## OH-functionalized Si(100)-(2×1) with one OH/H pair on each dimer, identically oriented throughout the row, reaction O-H* + AlMe3 → O-AlMe2* + CH4 (first ligand exchange), in-plane supercell area of 1.18 nm²
r2SCAN+rVV10 results
remark: its k-points omit Γ, so the gap may be too wide
highest occupied level of the slab (before the step, relative to vacuum): -4.94 eV
lowest unoccupied level of the slab (before the step, relative to vacuum): -3.39 eV
highest occupied level of the slab (after the step, with any gaseous product gone, relative to vacuum): -5.26 eV

## H-terminated Si0.5Ge0.5(100)-(2×1) with one H per dimer atom, etch step (*Si)Si(OH)3 + H2O(g) + H2O(g) → *SiH + H2O(g) + Si(OH)4(g) (H2O breaking the last Si-Si back bond, with a second H2O as the proton's relay; once the site has reacted with 2 H2O), Si site with initial bond lengths Si–O 1.63, 1.64, 1.65 Å and Si–Si 2.36 Å, 2.36 Å bond cleaved, 1.22 nm² cell
r2SCAN+rVV10 results
remark: its k-points omit Γ, so the gap may be too wide; one random arrangement of the alloy
highest occupied level of the slab (before the step, relative to vacuum): -5.15 eV
lowest unoccupied level of the slab (before the step, relative to vacuum): -3.36 eV

## amorphous Al2O3 with 7.2×10¹⁴ OH/cm², full inhibitor layer of phenol (bound by phenol + OH* → C6H5O* + H2O), supercell area 1.11 nm², surface density 3.6 molecules per nm²
r2SCAN+rVV10 results
remark: one patch of a glass that a learned potential made; the slab has a lower form
highest occupied level of the slab (relative to vacuum): -5.43 eV
lowest unoccupied level of the slab (relative to vacuum): -2.48 eV

## a-SiO2 slab carrying 1.4 free OH per nm² of surface, etch step (*O)3Si(OH) + HF(g) + H2O(g) → (*O)2SiF(OH) + *OH + H2O(g) (HF breaking the Si-O back bond, with H2O as the proton's relay), surface Si with pre-reaction bonds to O of 1.62, 1.63, 1.65 and 1.66 Å, of which the 1.66 Å one breaks, lateral cell area 1.45 nm²
r2SCAN+rVV10 results
remark: one patch of a glass that a learned potential made; one site of one small amorphous model; the surface is metastable, as it has a lower form
highest occupied level of the slab (before the step, relative to vacuum): -8.00 eV
lowest unoccupied level of the slab (before the step, relative to vacuum): -2.21 eV
change in the cell's outward dipole (at the transition state, from the surface before the step): 0.03 e Å

## dimerized Ge(100)-(2×1) with one OH at the same end of every dimer in the row and one H at the opposite end, etch step (*Ge)2(*GeH)Ge(OH) + HCl(g) → (*Ge)2(*GeH)GeCl + H2O(g) (HCl replacing OH), at the Ge that starts bonded to O at 1.80, Ge at 2.44, Ge at 2.45 and Ge at 2.52 Å, whose 1.80 Å bond breaks, 1.28 nm² cell
r2SCAN+rVV10 results
remark: its k-points omit Γ, so the gap may be too wide
highest occupied level of the slab (before the step, relative to vacuum): -5.08 eV
lowest unoccupied level of the slab (before the step, relative to vacuum): -3.68 eV
highest occupied level of the slab (after the step, with any gaseous product gone, relative to vacuum): -5.36 eV
lowest unoccupied level of the slab (after the step, with any gaseous product gone, relative to vacuum): -3.97 eV

## hydroxylated monoclinic ZrO2(-111), with 4.5 bridging OH per nm², after adsorbing 6.0 HCl per nm², 1.33 nm² cell
HSE06//r2SCAN+rVV10 results
remark: a rebuilt layer, which a real surface needn't reach
highest occupied level of the slab (relative to vacuum): -8.38 eV
lowest unoccupied level of the slab (relative to vacuum): -3.52 eV

## fluorinated monoclinic HfO2(001), with 7.6 bridging F per nm², after adsorbing 3.8 HF per nm², 1.05 nm² cell
r2SCAN+rVV10 results
remark: the starting surface has a lower form
highest occupied level of the slab (relative to vacuum): -8.28 eV
lowest unoccupied level of the slab (relative to vacuum): -3.57 eV

## β-Si3N4(0001) slab capped with 6.0 NH2/nm² and 6.0 NH/nm², etch step (*N)2SiF2 + COF2(g) → (*N)SiF3 + *N(COF) (COF2 breaking the Si-N back bond; once the site has reacted with 1 HF; the site also has a dative bond to *NH2), simulation cell of 1.50 nm²
r2SCAN+rVV10 results
highest occupied level of the slab (before the step, relative to vacuum): -4.59 eV
lowest unoccupied level of the slab (before the step, relative to vacuum): -0.72 eV
change in the cell's outward dipole (at the transition state, from the surface before the step): -0.60 e Å

## initially adsorbate-free anatase TiO2(101) with 5.2 × 10¹⁴ O atoms/cm² replaced, 2 F for each O, surface area of 1.16 nm² per cell
HSE06//r2SCAN+rVV10 results
highest occupied level of the slab (relative to vacuum): -10.44 eV
lowest unoccupied level of the slab (relative to vacuum): -6.57 eV

## (110)-oriented CuCl surface, surface area of 1.60 nm² per cell
HSE06-D3(BJ)//r2SCAN+rVV10 results
remark: the whole slab distorted, so it may not be the real surface
highest occupied level of the slab (relative to vacuum): -6.48 eV
lowest unoccupied level of the slab (relative to vacuum): -3.65 eV